| Compound | Space group | System | Method | Remark | Result |
|---|---|---|---|---|---|
| clean C54 TiSi2(001) surface | - | N atom (bonded to O and N, and to Si and Ti of the surface) of intact adsorbed N2O, surface concentration Γ = 0.64 nm⁻² | r2SCAN ΔSCF on r2SCAN+rVV10 geometries | its lab check passed, but had no case like this; the thin slab distorts; the surface is metastable, as it has a lower form; at best metastable, as a reacted form is lower | N 1s core-level binding energy (CLBE, Fermi-level reference, aligned to one measured peak) 399.95 eV |
| InGaZnO4 (amorphous) | - | O atom (bonded to 2 Ga and 1 Zn; 2.76 Å from the defect) at an O vacancy holding one H (charge -1; as H on metal; the missing O was bonded to 2 Ga and 1 Zn; nearest metals Ga at 1.9 Å, Zn at 2.5 Å, Ga at 2.9 Å, Ga at 3.1 Å and In at 3.6 Å) | DFT-r2SCAN | not checked against measurements; a learned potential made the glass; metals trap two of the electrons, and in HSE06 such forms are almost never as stable as charge +1; includes a lasting rearrangement of the glass; without the cell's charged background, about 0.2 eV higher per unit of positive charge; with the core hole its sign may differ | O 1s binding energy shift in the initial-state approximation, relative to the O mean in the pristine film 0.01 eV; O 1s BE shift (initial state only, same atom, defective minus pristine) 0.26 eV |
| amorphous In-Ga-Zn-O (In:Ga:Zn = 4:2:3) | - | O atom (of a hydroxyl; neighbours Zn at 1.98 Å (which has 4 O), In at 2.17 Å (5 O), In at 2.58 Å (5 O); H at 0.982 Å; 0.98 Å from the defect) at interstitial H (charge +1; as a hydroxyl; nearest metals Zn at 2.5 Å, In at 2.6 Å, In at 2.9 Å, In at 3.1 Å and Ga at 3.2 Å) | LAK ΔSCF on r2SCAN geometries | a learned potential made the glass; without the cell's charged background, about 0.2 eV higher per unit of positive charge | ΔBE(O 1s) relative to the O mean in the defect-free film 1.99 eV |
| CH3Cl/α-cristobalite SiO2(101), single-silanol density 4.9 nm⁻² | - | 0.61 intact molecules per nm² | HSE06-D3//r2SCAN+rVV10 | the same calculation in r2SCAN+rVV10 missed its lab check | adsorption energy E_ads (negative = exothermic) -0.42 eV |
| product adduct in the gas-phase ligand-exchange reaction of MoF6 with AlCl3 to give MoClF5 and AlCl2F | - | in the singlet electronic state | ωB97X-D3(BJ) | - | molybdenum–fluorine distance for the bond that the reaction cleaves 2.17 Å; MBO(Mo–F) for the bond broken during the reaction 0.39; aluminum–chlorine distance for the bond that the reaction cleaves 3.45 Å; MBO(Al–Cl) for the bond broken during the reaction 0.00; Mo–Cl distance (bond formed in the reaction) 2.21 Å; Mayer bond order for the molybdenum–chlorine bond established in the course of the reaction 1.37 |
| Si | Fd-3m, cubic | ordered substitutional alloy with Ti occupying 1/16 of the Si sites, charge-neutral Si15Ti cell with F-43m symmetry, under [111] uniaxial tensile stress, remaining stresses zero | DFT-PBEsol | - | Cauchy stress at 15% tensile strain 15.6 GPa; Cauchy stress at 17.5% tensile strain 16.6 GPa; Cauchy stress at 18.6% tensile strain 16.6 GPa; Cauchy stress at 20% tensile strain 16.5 GPa; Cauchy stress at 22.5% tensile strain 16.4 GPa; Cauchy stress at 25% tensile strain 14.5 GPa |
| CH2C(C)CH2 adsorbed on the N-terminated (10-11) surface of ε-TaN | - | - | r2SCAN+rVV10//rev-vdW-DF2 | the same calculation in rev-vdW-DF2 missed its lab check | formation energy w.r.t. CH4(g) + H2(g) 3.59 eV |
| N segregant at the Ti-terminated Ir(111)/TiN(111) coincidence interface | - | Γ = 1/1.02 atoms/nm², 16:13 interface supercell, twisted by 13.9°, TiN lattice strained 0.8% and 0.8% | DFT-PBEsol | not checked against measurements; an idealized interface, with no sites tried inside the TiN | E_seg at the most stable segregation site, relative to an interstitial site in bulk Ir (negative if bound) -2.81 eV |
| amorphous In-Ga-Zn-O (In:Ga:Zn = 2:1:1) | - | In atom (neighbours O at 2.14, 2.16, 2.19 and 2.20 Å; H at 1.95 Å; nearest metal Zn at 2.86 Å; 1.84 Å from the defect) with the most spin in its sphere at an O vacancy holding one H (charge 0; as H on metal; the missing O was bonded to 3 In and 1 Zn; nearest metals In at 1.8 Å, Zn at 2.1 Å, In at 2.2 Å, In at 2.4 Å and Ga at 3.3 Å) | DFT-r2SCAN | not checked against measurements; a learned potential made the glass; it may ionize in a larger cell; this method's Ga and In couplings were 30 to 70% too small in two measured radicals; the isotropic part lacks core polarization; this form is never the stable one in HSE06 | isotropic hyperfine constant A_iso of ¹¹⁵In 1586 MHz; ¹¹⁵In hyperfine coupling tensor principal component (smallest in magnitude) 1511 MHz; principal ¹¹⁵In hyperfine coupling constant of intermediate magnitude 1516 MHz; strongest principal hyperfine coupling to the indium-115 nucleus 1729 MHz |
| hydroxylated monoclinic HfO2(-111) slab carrying 2.3 bridging and 2.3 terminal OH groups per square nanometer | - | band of the O-H stretch of hydrogen-bonded OH bonded to two Hf (2 modes per cell) at the reacting site before the step OH* + EtSH → SEt* + H2O, cell area 1.3 nm² | r2SCAN+rVV10 | - | mean length of the bonds involved in the stretch 0.997 Å; bond-projected interatomic force constant in Cartesian coordinates 34.0 eV/Å²; H···O H-bond distance 1.73 Å |
| amorphous indium-gallium oxide (1:1 In:Ga) | - | In atom (bonded to 5 O; to 6 O without the defect; 2.76 Å from the defect) at an O vacancy holding one H (charge +1; as H on metal; the missing O was bonded to 2 In and 1 Ga; nearest metals Ga at 1.7 Å, In at 2.1 Å, In at 2.8 Å, Ga at 3.1 Å and Ga at 3.2 Å) | DFT-r2SCAN | not checked against measurements; a learned potential made the glass; without the cell's charged background, about 0.2 eV higher per unit of positive charge; with the core hole its sign may differ | In 1s binding energy shift in the initial-state approximation, relative to the In mean in the pristine film 0.28 eV; In 1s BE shift (initial state only, same atom, defective minus pristine) 0.32 eV |
| (10-10)-cut slab of B4 (wurtzite, P63mc) ZnO with 6 cationic layers and vacuum on both sides | - | 2 by 1 cell, each surface having taken up 2 HF for every 34 Å² | r2SCAN+rVV10 | not checked against measurements; sensitive to the arrangement of H | absolute vacuum-level difference between the two surfaces 0.01 eV; ionisation energy change ΔIE from the bare film (bulk band-edge reference, two-face average) 1.81 eV |
| pristine Mo(110) surface | - | reaction ZnEt2 → ZnEt* + Et* (dissociative adsorption), 1.12 nm² surface cell | rev-vdW-DF2//r2SCAN+rVV10 | not checked against measurements | E_ads of the unreacted molecule (negative = bound) -1.67 eV; reaction energy relative to the separated reactants -2.46 eV; E(product, best site found) − E(separated reactants) -2.57 eV |
| Si-Si bond cleavage in Si(SiH3)F2-SiH3 (a cluster model of silicon) by OH⁻ in aqueous solution | - | 3 extra explicit H2O, [etchant] = 1 M, associative pathway | DLPNO-CCSD(T)/CBS//B3LYP-D4 plus ωB97M-V/SMD solvation | this method missed its lab check; the change with temperature is unreliable | per-bond log10 TST rate (rate in s⁻¹) for 1 M etchant at T = 80 °C 5.3 |
| single Co atom on freestanding graphene containing a C monovacancy at 6% biaxial tension | - | at its landing site | r2SCAN+rVV10 | this method missed its lab check | out-of-plane distance from the center plane of the sheet 0.70 Å |
| potassium nickel arsenide (K2Ni12As7) | P-6, hexagonal | at the r2SCAN equilibrium geometry | LAK + Boltzmann transport with a constant relaxation time | the same calculation in r2SCAN missed its lab check on Hall coefficients for a constant mean free path; the mean Hall coefficient's sign depends on the scattering that is assumed; so anisotropic that a polycrystal's value can lie far from the mean | ordinary Hall coefficient for B ∥ a and ω_cτ ≪ 1 at 295 K (R_H < 0 for electrons) -2.23 ×10⁻¹⁰ m³/C; low-field ordinary R_H (295 K, H ∥ c) 6.18 ×10⁻¹⁰ m³/C; direction-averaged ordinary low-field Hall coefficient R_H at 295 K (negative for electrons) 0.574 ×10⁻¹⁰ m³/C |